With HSE06+SOC, we obtain for Ti substituting for Bi in Cu2BiInSe4 [I-42m] (1 in 4) a net spin magnetic moment per cell of 1.001 μ_B, a largest single-site spin moment (m_max) of 0.874 μ_B and a maximum on-site orbital magnetic moment (absolute value) of 0.009 μ_B.

With r2SCAN+rVV10, we obtain for a neutral Cl vacancy in ReOCl4 [I4] (30-atom cell) a net spin magnetic moment per cell of 6 μ_B.

With DFT-r2SCAN, we obtain for the Mo_Hf defect in Hf2Co3NiSi4 [P-4m2] (substitution level 1/8) (remark: doubtful) a net spin magnetic moment per cell of 4.581 μ_B.

With DFT (LDA), we obtain for the Re_Cu defect in stannite-type Cu2ZnSnSe4 (substitution level 1/8) (remark: doubtful) a net spin magnetic moment per cell of 0.220 μ_B and a largest single-site spin moment (m_max) of 0.092 μ_B.

Calculations on the V_O (q = 0) defect (5-fold site) in Sr2ScRuO6 [C2/m] (supercell size: 30 atoms) with r2SCAN+D3(BJ) (remark: not the ground state) yield a net spin magnetic moment per cell of 9 μ_B and a largest single-site spin moment (m_max) of 2.015 μ_B.

Calculations on the Ni_In defect (3-fold site) in In3Se4 [R-3m] (substitution level 1/12) with rVV10 (remark: doubtful) yield a net spin magnetic moment per cell of 1.35 μ_B.

Calculations on Nb substituting for Sn in Mg3CdSn2O8 [C2/m] (1 in 4) with DFT-PBEsol (remark: doubtful: the moment doesn't fit the electron count, so bands are partly filled on this k-mesh) yield a net spin magnetic moment per cell of 0.625 μ_B and a largest single-site spin moment (m_max) of 0.290 μ_B.

Calculations on Hg substituting for Al in Al2BiSbO8 [Cmmm] (1 in 4) with DFT-HSE06 (remark: doubtful) yield a net spin magnetic moment per cell of 0.000 μ_B and a largest single-site spin moment (m_max) of 0.000 μ_B.

Calculations on Re substituting for In (site 1 of 2) in ε-InSe [P-6m2] (6.25% Re) with r2SCAN+rVV10 (remark: doubtful) yield a net spin magnetic moment per cell of 0.000 μ_B and a largest single-site spin moment (m_max) of 0.000 μ_B.

With DFT-PBEsol, we obtain for P substituting for O (site 2 of 3) in BaV2O6 [C2/m] (1 in 36) a net spin magnetic moment per cell of 1 μ_B and a largest single-site spin moment (m_max) of 0.496 μ_B.

Calculations on the Ge_Ni defect (site 2 of 2) in ScSbNi2O6 [R3] (substitution level 1/8) with DFT-PBEsol yield a net spin magnetic moment per cell of 2 μ_B and a largest single-site spin moment (m_max) of 1.419 μ_B.

With DFT-r2SCAN, we obtain for the Bi_Ca defect in α-PbO2-type CaCl2 (substitution level 1/8) a net spin magnetic moment per cell of 1 μ_B and a largest single-site spin moment (m_max) of 0.438 μ_B.

With DFT-PBEsol, we obtain for the Ga_Mn defect in Cu2MnZrS4 [Fmm2] (substitution level 1/4) (remark: doubtful: the moment doesn't fit the electron count, so bands are partly filled on this k-mesh) a net spin magnetic moment per cell of 4.665 μ_B and a largest single-site spin moment (m_max) of 3.883 μ_B.

Calculations on the Cd_Lu defect in LuBi2O4I [P4/mmm] (substitution level 1/4) with DFT-r2SCAN (remark: doubtful) yield a net spin magnetic moment per cell of 0.549 μ_B and a largest single-site spin moment (m_max) of 0.085 μ_B.

Calculations on the Ag_Ge defect in α-cristobalite GeO2 (substitution level 1/8) with DFT-PBEsol yield a net spin magnetic moment per cell of 1 μ_B and a largest single-site spin moment (m_max) of 0.175 μ_B.

Calculations on the Pb_Cu defect in stannite Cu2CoSnSe4 (substitution level 1/8) with DFT-HSE06 (remark: doubtful) yield a net spin magnetic moment per cell of 0.000 μ_B and a largest single-site spin moment (m_max) of 2.495 μ_B.